tetragonal V-Mo compound VMo in P4/nmm, No. 129, (100) face, thickness t = 12.2 Å
functional: r²SCAN
mean distance to the nearest neighbour: 2.563 Å
distance between the film's outermost nuclei: 10.59 Å
shortest distance between two atoms: 2.483 Å

tetragonal InAl3Sb4 (indium aluminum antimonide) in P-4m2, No. 115, tellurium substitutional on antimony (next to 4 Al), substitution level 1/16
functional: HSE06
calculated widest gap near the Fermi level: 1.324 eV
calculated gap between filled and empty levels: 0.000 eV

hexagonal Ti-Al compound TiAl2 in P6_3/mmc, No. 194, manganese substitutional on titanium, substitution level 1/12
functional: r²SCAN
substitution energy: 1.21 eV

Ti5Ge2Si in Fmmm
functional: r²SCAN+SOC
density of states within about 0.4 eV of the Fermi level: 1.012 states/eV per atom

scheelite-type YVO4 in I41/a, Sb substituting for Y, 1 in 4
functional: rMS-RPBEl
remark: doubtful: it includes the strain energy of another functional's geometry
substitution energy: 7.07 eV

La4IrPdTe2 in P2/m, neutral Te vacancy (site 1 of 2), 32-atom cell, from the pure elements
functional: PET-MAD-S 1.6 (machine-learned potential)
formation energy: 3.98 eV

monoclinic HgZn2Te3 (mercury zinc telluride) in Cm, No. 8
functional: r²SCAN+D4
calculated widest gap near the Fermi level: 0.937 eV
calculated gap between filled and empty levels: 0.937 eV

MgO2 in Pa-3, Zr substituting for Mg, 1 in 8
functional: BEEF-vdW
substitution energy: -2.09 eV

monoclinic Pd-Sn compound Pd5Sn in C2/m, No. 12, platinum substitutional on palladium (site 3 of 3), substitution level 1/30
functional: optB88-vdW
remark: doubtful: it includes the strain energy of another functional's geometry
substitution energy: 0.16 eV

monoclinic Y6Bi5Te (yttrium bismuth telluride) in C2/m, No. 12, (010) face, thickness t = 13.2 Å
functional: HISS
density of states within about 0.2 eV of the Fermi level: 0.271 states/eV per atom

Sr5Ge2Sb in Fmmm, neutral Sb vacancy, 32-atom cell
functional: PBEsol
density of states within about 0.4 eV of the Fermi level: 0.403 states/eV per atom

YFeF6 (yttrium iron fluoride), cobalt substitutional on iron in a sheet, 25% Co substitution
functional: HSE12
electron affinity: 5.53 eV

orthorhombic RuB2 (ruthenium diboride) in Pmmn, No. 59, (100) face, thickness t = 5.7 Å
functional: MACE-MPA-0 (machine-learned potential)
surface energy: 2.34 J/m²

tetragonal Ge11Si in P-4m2, No. 115, neutral germanium vacancy (site 5 of 6), 48-atom simulation cell, Ge-rich chemical potentials
functional: LDA
remark: doubtful: it includes the strain energy of another functional's geometry
formation energy: 2.50 eV

Au5Ga2SnPb in Cm
functional: PBEsol
density of states within about 0.4 eV of the Fermi level: 0.341 states/eV per atom
highest zone-centre vibration of the computed cell: 187.3 cm⁻¹
energy of mixing from Au5Ga2Sn2 and Au5Ga2Pb2 in the P-1 structure: 2.091 meV/atom

monoclinic TaTi2Si3 (tantalum titanium silicide) in P2/m, No. 10, neutral tantalum vacancy, calculated in a cell of 36 atoms
functional: r²SCAN+SOC
density of states within about 0.4 eV of the Fermi level: 0.555 states/eV per atom